First-principles data

Crystal, Case, Functional, Remark, Favored charge state at E_F = E_V of orthorhombic Hf0.5Zr0.5O2 [e], q_stable at E_F = E_CBM of orthorhombic Hf0.5Zr0.5O2 [e]
an O vacancy near the interface of orthorhombic Hf0.5Zr0.5O2(100) on amorphous SiO2, "4.5 Å into the orthorhombic Hf0.5Zr0.5O2 from interface 2, at a site bonded to 1 Hf + 2 Zr", HSE06, one site in one model; shallow levels aren't counted, 2, -2